First-principles data

Formula & Functional & Interface energy [J/m²] \\
\hline
Ho/AlSb (001) Schottky junction & r²SCAN & -1.92 \\
Ir/ZnSe (001) Schottky junction & r²SCAN & 1.86 \\
NbC/InAs (110) Schottky junction & r²SCAN & 1.01 \\
Er/Cd$_2$SeTe (001) Schottky junction & r²SCAN & -2.79 \\
Ti2AlC on InGaAs2(001) & r²SCAN & -0.0378 \\
Y on InAs(001) & r²SCAN & -3.17 \\